{"formula": "C14 TaCo2", "sg": "P63/mmc", "case": "+2.4% biaxial strain in the (10-10) plane", "xc": "PBEsol", "density of states within about 0.4 eV of the Fermi energy [states/eV per atom]": 1.482, "elastic strain energy [meV atom⁻¹]": 19.90, "mean in-plane normal stress in the tension-positive convention [GPa]": 10.68}
{"formula": "Sc4Mn2Fe2Si3Ge", "sg": "Pm", "case": "-3% biaxial strain in the (010) plane", "xc": "r²SCAN", "density of states within about 0.4 eV of the Fermi energy [states/eV per atom]": 0.685, "degree of spin polarisation around E_F [%]": -13.99, "largest local spin magnetic moment μ_spin [Bohr magnetons]": 3.412, "elastic strain energy [meV atom⁻¹]": 16.49, "mean in-plane normal stress in the tension-positive convention [GPa]": -5.784}
{"formula": "intermetallic Hf4Pt2In5", "sg": "P2/m", "case": "-0.75% equibiaxial strain in (001)", "xc": "r²SCAN", "density of states within about 0.4 eV of the Fermi energy [states/eV per atom]": 0.458, "elastic strain energy [meV atom⁻¹]": 1.424, "mean in-plane normal stress in the tension-positive convention [GPa]": -1.194}
{"formula": "zirconium iridium arsenide ZrIrAs", "sg": "P4_2/mmc", "xc": "HSE06", "density of states within about 0.4 eV of the Fermi energy [states/eV per atom]": 0.485}
{"formula": "Mg2ZrTaN4", "sg": "Cmmm", "xc": "HSE06", "density of states within about 0.4 eV of the Fermi energy [states/eV per atom]": 0.094}
{"formula": "Ga3Al4P6Sb", "sg": "R3m", "case": "in the unit cell of Ga3Al4P6As", "xc": "PBEsol", "density of states within about 0.4 eV of the Fermi energy [states/eV per atom]": 0.069}
{"formula": "vanadium carbide V3C", "sg": "Pnma", "xc": "PBEsol", "density of states within about 0.4 eV of the Fermi energy [states/eV per atom]": 0.818, "relative energy vs. the Cmcm polymorph [meV atom⁻¹]": 10.07}
{"formula": "ordered Hf0.5Ti0.5ZrO", "sg": "Pm", "case": "ordered, space group Pm, 46% unlike pairs", "xc": "r²SCAN", "density of states within about 0.4 eV of the Fermi energy [states/eV per atom]": 0.326}
{"formula": "ordered Ta0.75Nb0.25Co2Ga", "sg": "Pm-3m", "case": "collinear AFM, moments changing sign from one (111) plane to the next", "xc": "r²SCAN", "density of states within about 0.4 eV of the Fermi energy [states/eV per atom]": 0.973, "largest local spin magnetic moment μ_spin [Bohr magnetons]": 0.531}
{"formula": "beryllium copper lead selenide BeCu2PbSe4", "sg": "Ama2", "case": "shear strain of +1.5% between the [010] and [001] directions", "xc": "r²SCAN", "density of states within about 0.4 eV of the Fermi energy [states/eV per atom]": 0.402, "elastic strain energy [meV atom⁻¹]": 0.441, "shear stress [GPa]": 0.388}
{"formula": "C8H7Cl4N2O2", "sg": "P21/m", "case": "at 4.5 GPa", "xc": "rVV10", "density of states within about 0.4 eV of the Fermi energy [states/eV per atom]": 0.040}
{"formula": "zeta-FeZn13", "case": "+1.2% equibiaxial strain in (001)", "xc": "r²SCAN", "density of states within about 0.4 eV of the Fermi energy [states/eV per atom]": 0.270, "mean in-plane normal stress in the tension-positive convention [GPa]": 2.115}
{"formula": "intermetallic Cu3ZnAl2", "sg": "Imma", "case": "under biaxial strain of -3.6% in the (001) plane, other dimensions fixed", "xc": "PBEsol", "density of states within about 0.4 eV of the Fermi energy [states/eV per atom]": 0.179, "elastic strain energy [meV atom⁻¹]": 37.82, "mean in-plane normal stress in the tension-positive convention [GPa]": -14.38}
{"formula": "niobium oxide Nb4O5", "sg": "P4_2/nmc", "case": "-1.2% equibiaxial strain in (100)", "xc": "r²SCAN", "density of states within about 0.4 eV of the Fermi energy [states/eV per atom]": 0.272, "elastic strain energy [meV atom⁻¹]": 4.648, "mean in-plane normal stress in the tension-positive convention [GPa]": -5.098}
{"formula": "titanium platinum selenide TiPtSe4", "sg": "P-3m1", "xc": "rev-vdW-DF2", "density of states within about 0.4 eV of the Fermi energy [states/eV per atom]": 0.369}
{"formula": "ordered Cd0.125Hg0.875Te", "sg": "C2/m", "xc": "v2-sregTM", "density of states within about 0.4 eV of the Fermi energy [states/eV per atom]": 0.483}